With r2SCAN, we obtain for BaCrNiAs2 (I-4m2, tetragonal) (remark: doubtful) a unit cell dimension a of 3.994 angstrom and a lattice parameter c of 13.22 angstrom. With r2SCAN, we obtain for BaLaPd2As2 (P-3m1, trigonal) a unit cell dimension a of 4.380 angstrom and a lattice parameter c of 8.784 angstrom. With HSE06, we obtain for sulfur replacing oxygen in dolomite-type CaCoC2O6 (1 out of 24) a unit cell dimension a of 4.887 angstrom, a lattice parameter c of 16.35 angstrom, a mean dopant–nearest-neighbour distance of 1.713 angstrom and a change in cell volume per atom of 3.436 %. With r2SCAN, we obtain for In2GaP2As (Cm, monoclinic) a unit cell dimension a of 13.65 angstrom, a b-axis lattice constant of 4.100 angstrom and a lattice parameter c of 5.837 angstrom. Calculations on cesium replacing rubidium (site 1 of 2) in Rb3InI4 (Cmmm, orthorhombic) (1 out of 12) with HSE06 yield a unit cell dimension a of 10.43 angstrom, a b-axis lattice constant of 14.74 angstrom, a lattice parameter c of 5.214 angstrom, an average distance from the dopant site to its 6 nearest neighbors of 3.845 angstrom and a change in cell volume per atom of 0.929 %. Calculations on arsenic replacing tellurium (next to 3 Ba, 2 Ca and 1 Sr) in ordered Ba0.5Sr0.25Ca0.25Te (P2/m, monoclinic) (x_As = 6.25%) with HSE06 yield a unit cell dimension a of 8.333 angstrom, a b-axis lattice constant of 4.800 angstrom, a lattice parameter c of 8.251 angstrom, an average distance from the dopant site to its 6 nearest neighbors of 3.333 angstrom and a change in cell volume per atom of -0.723 %. Calculations on ordered GaP0.25As0.625Sb0.125 (Pm, monoclinic) with r2SCAN yield a unit cell dimension a of 6.928 angstrom, a b-axis lattice constant of 3.998 angstrom and a lattice parameter c of 13.18 angstrom. With PBEsol, we obtain for Na2MgSnSe4 (I-4) a unit cell dimension a of 6.895 angstrom and a lattice parameter c of 9.646 angstrom.